First-principles data

product complex of the gas-phase ligand exchange Ni(acac)2 + AlH3 → NiH(acac) + AlH2(acac), triplet; acac: acetylacetonate by ωB97X-D3(BJ) => total Hirshfeld charge on the first reactant's atoms 0.09 e, net spin population on the first reactant's atoms 1.77
gas-phase dissociative ionization e⁻ + CHCl=CHCl → CHClCCl + H⁺ + 2 e⁻, parent molecule: (Z)-1,2-dichloroethylene by r²SCAN-D4//ωB97X-D3(BJ) => thermochemical threshold energy at 0 K 18.01 eV
V_In–2H complex near the interface of a-HfO<sub>2</sub> on a-In<sub>3</sub>GaZn<sub>2</sub>O<sub>8</sub>, 3.2 Å into the amorphous In3GaZn2O8 from interface 1 by HSE (remark: one site in one model; the glass itself may hold the carrier; the passivant doesn't stay bonded at the defect; includes a wider rearrangement of the stack; this method missed its lab check) => transition level above valence band of amorphous In3GaZn2O8 (+2/+1) 0.39 eV
the reaction SiI2* → SiI* + I* on Ni/Si-terminated NiSi(111) by harmonic transition-state theory on RPBE//rev-vdW-DF2 (remark: the surface itself rearranges; a bond is so stretched that an adsorbate may be little more than its pieces; the saddle has no imaginary mode on a rigid slab; the barrier may be too low, as DFT didn't follow the whole path) => log10 of the forward rate constant in s⁻¹ (200 °C) 11.9, log10 of the forward rate constant in s⁻¹ (300 °C) 11.9, log10 of the forward rate constant in s⁻¹ (400 °C) 11.9
clean Y<sub>2</sub>O<sub>3</sub>(111) surface of the bixbyite phase, reaction YCl3* + PMe3(g) → YCl3(PMe3)* at a top Y atom (originally bonded to 5 O), 1.94 nm² cell by HSE06-D3(BJ)//r²SCAN+rVV10 (remark: not checked against measurements; a state may be metastable) => reaction energy of the ligand's uptake -1.01 eV
clean Co(0001), reaction MoCl5 → MoCl4* + Cl* at a full inhibitor layer of acetylacetone (enol) (bound by Hacac → C5H7O2* + ½ H2; 2.7 per nm²), 1.47 nm² cell by optB88-vdW//r²SCAN+rVV10 (remark: not checked against measurements; the top may be a constrained point on the way into the layer) => transition-state energy (relative to the separated reactants) -1.00 eV
aminated monoclinic HfO2(001), with 3.8 bridging NH2 and 3.8 bridging OH per nm², reaction N-H* + MoO2Cl2 → N-MoO2Cl* + HCl (first ligand exchange), 1.06 nm² cell by HSE06-D3(BJ)//r²SCAN+rVV10 (remark: r2SCAN+rVV10 missed its lab check on barriers; a higher saddle may lie on the way; a lower path may exist) => activation barrier (from the adsorbed state) 1.64 eV, transition-state energy (relative to the separated reactants) -0.50 eV, reverse barrier (from an intermediate) 0.92 eV, overall barrier (largest rise from any state to a later one, desorption included) 2.09 eV
the reaction AlF2I* → AlFI* + F* on Al/Co-terminated CoAl(110) by rev-vdW-DF2 (remark: this method puts whole depositions too far uphill; a pose with a barely broken bond is lower; a bond is so stretched that an adsorbate may be little more than its pieces) => reaction energy (each species adsorbed separately) -0.37 eV
4H-SiC, boron-vacancy pair (B<sub>Si</sub>–V<sub>C</sub>), 4H polytype, charge 0, spin 1/2, on the hexagonal site of C and the quasi-cubic site of Si, about Cs symmetry, nucleus: Si with 4 C at 1.88 Å, 3.04 Å from the atom with the most spin, mean of 2 alike by DD-PBE0 on HSE06 geometries (remark: the isotropic part lacks core polarization) => isotropic ²⁹Si hyperfine coupling a -25.5 MHz, axial ²⁹Si hyperfine coupling b (A∥ = a + 2b) -2.13 MHz
NaCl-type AlN with 4.17% Sr and 4.17% Sn substitution on the cation sublattice, stress-free, one quasi-random Al44Sr2Sn2N48 cell by DFT-LDA (remark: the same calculation in r2SCAN+rVV10 missed its lab check) => energy relative to the wurtzite phase 299.2 meV per formula unit
gas-phase dissociative electron attachment e⁻ + MoCpBr → MoBr⁻ + Cp by CCSD(T)//ωB97X-D3(BJ) (remark: not checked against measurements) => thermochemical threshold energy at 0 K 2.63 eV
ZnInGaO<sub>4</sub> (zinc indium gallium oxide) (space group R3m), substitutional lithium impurity at the gallium site (Li<sub>Ga</sub>), ordered model, charge -2, no free-carrier scattering, averaged over directions by PBEsol (partly with r²SCAN force constants) + T-matrix and Boltzmann transport (remark: the same calculation in r2SCAN missed its lab check on dopants that give free carriers; the defect's scattering is probably a little low; the real, disordered material conducts heat much less well) => lattice thermal conductivity at 300 K (1e17 defects/cm³) 23.2 W/(m K), lattice thermal conductivity at 300 K (1e18 defects/cm³) 23.2 W/(m K), lattice thermal conductivity at 300 K (1e19 defects/cm³) 22.7 W/(m K), lattice thermal conductivity at 300 K (1e20 defects/cm³) 19.9 W/(m K), lattice thermal conductivity at 300 K (1e21 defects/cm³) 12.3 W/(m K)
ZrF<sub>3</sub>(AsH<sub>3</sub>)⁻ formation by electron attachment to gas-phase ZrF<sub>4</sub>(AsH<sub>3</sub>) with loss of a neutral fluorine atom by B2GP-PLYP-D3(BJ)//ωB97X-D3(BJ) (remark: not checked against measurements) => thermochemical threshold energy at 0 K 5.99 eV
clean (110)-oriented RuAl surface, surface Ru atom (bonded to H, 6 Al and 4 Ru; level with the adsorbate-free surface's top heavy atom) beside reacted HCOOH (split into CHO2 (on Al and Ru) and H (on Ru)), coverage 1.00 per nm² by r²SCAN+rVV10 (remark: other products may be lower) => bond length Ru-H 1.85 Å, shortest bond length Ru-Al 2.57 Å, longest bond length Ru-Al 2.63 Å, shortest bond length Ru-Ru 2.93 Å, longest bond length Ru-Ru 3.03 Å
an O vacancy in amorphous In-Ga-Zn oxide (In:Ga:Zn = 5:1:3), mean over sites, Fermi level at the conduction band minimum, against ½O2 by DD-PBE0 (remark: a learned potential made the glass; not checked against measurements) => formation energy (charge +2) 3.21 eV
amorphous Si<sub>2</sub>N<sub>2</sub>O with NH<sub>2</sub>, OH and NH surface densities of 1.7, 3.4 and 3.4 nm⁻², respectively, etch step (*NH)(*O)SiF2 + H2O(g) → (*NH)SiF2(OH) + *OH (H2O breaking the Si-O back bond; once the site has reacted with 1 HF), at the Si that starts bonded to F at 1.58, F at 1.60, O at 1.62 and N at 1.68 Å, whose 1.62 Å bond breaks, 1.18 nm² cell by r²SCAN+rVV10 (remark: its edge-sharing tetrahedra may be unusually reactive; one patch of a glass that a learned potential made; one site of one small amorphous model; the surface is metastable, as it has a lower form) => zero-point correction to the reaction energy (from the separated reactants to the product) 0.07 eV
In-Ga-O in the amorphous phase (In:Ga at. ratio 1:5), O atom (neighbours Ga at 1.84 Å (which has 4 O), Ga at 1.86 Å (4 O), In at 2.39 Å (4 O); 4.26 Å from the defect) at an O vacancy holding one H (charge 0; as H on metal; the missing O was bonded to 3 Ga; nearest metals Ga at 1.8 Å, Ga at 1.8 Å, Ga at 2.4 Å, Ga at 3.4 Å and Ga at 3.5 Å) by r²SCAN (remark: a learned potential made the glass; this form is never the stable one in HSE06) => net s spin on the atom (in its PAW sphere) 0.010 electrons, net p spin on the atom (in its PAW sphere) 0.050 electrons
the gas-phase ion-pair formation e⁻ + SnCl2(OH) → SnCl(OH)⁺ + Cl⁻ + e⁻ by CCSD(T)//ωB97X-D3(BJ) (remark: not checked against measurements) => thermochemical threshold energy at 0 K 8.02 eV
AlN (aluminum nitride), substitutional vanadium impurity at the aluminum site, neutral, 2 unpaired electrons by GGA-PBEsol => distance from V to N (the 3 nearest N) 1.95 Å, stretching force constant between V and N (the 3 nearest N) 9.6 eV/Å², distance from V to N (the 4th nearest N) 2.01 Å, stretching force constant between V and N (the 4th nearest N) 6.9 eV/Å²
excess Zn atom in non-crystalline Si<sub>4</sub>O<sub>5</sub>N<sub>2</sub>, charge +2, Fermi level at mid-gap, mean over cells' lowest sites by HSE06 on r²SCAN geometries (remark: not checked against measurements; a learned potential made the glass) => solution energy (against a free Zn atom) 0.82 eV
[Hf(OH)<sub>4</sub>(H<sub>2</sub>O)<sub>2</sub>](aq) + C<sub>2</sub>H<sub>5</sub>NO<sub>2</sub>(aq) = [Hf(C<sub>2</sub>H<sub>5</sub>NO<sub>2</sub>)(OH)<sub>4</sub>(H<sub>2</sub>O)](aq) + H<sub>2</sub>O, ligand, in any protonation state: glycinate by r²SCAN-D4/SMD//B3LYP-D4 with no outer waters (remark: not checked against measurements, and ωB97M-V/SMD's mean absolute error on binding constants is 8.1 log units) => log10 of the equilibrium constant at 25 °C 3.8
transfer of a single iodine atom from adsorbed Al(N(CH<sub>3</sub>)<sub>2</sub>)I2 to the aluminum-terminated Al<sub>3</sub>Ti(110) surface leaving adsorbed Al(N(CH<sub>3</sub>)<sub>2</sub>)I by rev-vdW-DF2 => Al-I distance in the transition state (breaking bond) 3.31 Å, magnitude of the transition state's imaginary frequency (rigid slab) 22 cm-1, net Bader charge on the adsorbate in the transition state -1.22 e, zero-point correction to the forward barrier -0.01 eV
a-In–Ga–Zn–O with cation ratio In:Ga:Zn = 10:1:1, O atom (neighbours In at 2.08 Å (which has 5 O), In at 2.11 Å (6 O), In at 2.16 Å (6 O)), defect-free, quenched sample 2 by HSE06 ΔSCF on r²SCAN geometries (remark: not checked against measurements; a learned potential made the glass) => core-level O 1s binding-energy shift (relative to its element's mean in the defect-free film) -0.68 eV
bare W(110), reaction [C8H20NSi]* + HfCl4 → Cl* + [C8H20NSi]HfCl3* at a full inhibitor layer of butyl(dimethylamino)dimethylsilane (bound by SiMe2(nBu)(NMe2) → SiC8H20N* + ½ H2; 2.0 per nm²), less one molecule per cell,, 1.48 nm² cell by r²SCAN+rVV10 (remark: not checked against measurements; from a constrained structure, not a true saddle) => transition-state energy (relative to the separated reactants) 0.32 eV, activation barrier (from the adsorbed state) 0.91 eV